{"formula": "La₄Si₇", "sg": "C2/m, monoclinic", "xc": "DFT-r2SCAN", "N(EF) [per eV per atom]": 0.46}
{"formula": "Ga₂AuBaGe", "sg": "I4mm, tetragonal", "xc": "DFT-r2SCAN", "average interband ε₂ between 800 and 2500 nm": 27}
{"formula": "NiLa₂Te", "sg": "R3̄m, rhombohedral", "xc": "r²SCAN+rVV10", "real permittivity ε′ at 633 nm": 11, "imaginary dielectric function ε2(633 nm)": 7.6}
{"formula": "CoAgZn2", "sg": "P4/mmm", "xc": "DFT-r2SCAN", "ε″ (interband, 0.5 eV)": 27, "ε″ (interband, 0.75 eV)": 17, "ε″ (interband, 1 eV)": 21, "ε″ (interband, 1.25 eV)": 29, "ε″ (interband, 1.5 eV)": 36, "ε″ (interband, 2 eV)": 22}